r2SCAN run on RuTi in Pm-3m, Sc migration by the vacancy mechanism, on Ti's site, paired with a vacancy of Ti finished: Q_B(Sc, TS) from Bader charge analysis = 1.50 e, magnetic moment of Sc at the transition state = 0 μB, relaxation volume ΔV_rel at the transition state = 2.8 Å³, shortest Sc-Ru interatomic distance at the saddle point = 2.67 Å, shortest Sc-Ti interatomic distance at the saddle point = 3.06 Å
r2SCAN run on RhAl in Pm-3m, Sc on Rh's site finished: net Bader charge of scandium = 1.34 e, magnetic moment on the Sc atom = 0 μB, relaxation volume = 9.8 Å³, shortest Sc-Al interatomic distance = 2.71 Å, shortest Sc-Rh interatomic distance = 2.94 Å
r2SCAN+rVV10 run on one Sc atom on a free-standing octahedral (1T) TiS2 monolayer missing one S atom from its upper face, at the transition state for passing through finished: Sc Bader charge = 1.74 e
r2SCAN run on cubic Sc2O3, Sc-site Al adjacent to O-site F, charge -1, on the Sc site with 6 O at 2.12 Å, atom: Sc with 5 O at 2.06 to 2.31 Å and 1 F at 2.19 Å, 2.2 Å from the defect finished: ground-state Bader charge of Sc = 1.68 e, Bader charge difference Δq of Sc (defective minus pristine crystal) = -0.39 e